{"compound": "NbRuAu", "space_group": "Cmcm", "system": "(100) surface, 6.1 Å film", "method": "HSE06", "electron work function [eV]": 4.09}